Computed values

| crystal | symmetry | theory | remark | heat of formation [eV per atom] | experiment |
|---|---|---|---|---|---|
| RbNa2Tl3I6 | C2/m, #12 | DFT (PBEsol) | - | -1.10 | - |
| SnSe | I4/mmm | TM | - | -0.42 | SnSe (Pnma): formation enthalpy -21.7 kcal/mol (298 K, hot-zone calorimetry) |
| In3Ga4SbAs6 | Cm, #8 | PBEsol+D3 | doubtful: it includes the strain energy of another functional's geometry | -0.22 | - |
| LaZnGa | Ima2, #46 | HSE06 hybrid DFT | doubtful: it includes the strain energy of another functional's geometry | -0.61 | - |
| Sr4CoNi3Ga8 | Cm, #8 | r2SCAN meta-GGA | - | -0.44 | - |
| Sc2O2Se | Immm | r2SCAN meta-GGA | - | -3.26 | - |
| NaLaSn2O6 | P4/mmm | r2SCAN meta-GGA | - | -2.36 | - |
| Ag2TaPO6 | C2/m, #12 | HSE06 hybrid DFT | - | -1.96 | - |